DFT results

## CaAg3Ge (space group P4/nmm)
r²SCAN+rVV10 results
K_0: 74 GPa

## TbCu2Al3 (space group P6/mmm)
DFT-r2SCAN results
K_0: 109 GPa

## Pd2Tl (space group Pnma)
DFT-r2SCAN results
K_0: 129 GPa

## Sr3Pd2 (space group R-3)
r²SCAN+rVV10 results
K_0: 32 GPa

## PrZn2Ge2 (space group I4/mmm)
DFT-r2SCAN results
K_0: 81 GPa

## potassium metaarsenate (KAsO3) (space group P2_12_12_1)
DFT-r2SCAN results
K_0: 23 GPa

## Ba3BiBO3 (space group P6_3/mmc)
r²SCAN+rVV10 results
K_0: 49 GPa

## Dy2ZnS4 (space group Pnma)
r²SCAN+rVV10 results
K_0: 74 GPa

## Ga2SnTe (space group I-42d)
r²SCAN+rVV10 results
K_0: 47 GPa

## Sc4Ni4Ge7 (space group I4/mmm)
DFT-r2SCAN results
K_0: 130 GPa

## BaLa2PdO5 (space group P4/mbm)
r²SCAN+rVV10 results
K_0: 127 GPa

## Ag3Al4 (space group R-3m)
DFT (LDA) results
K_0: 109 GPa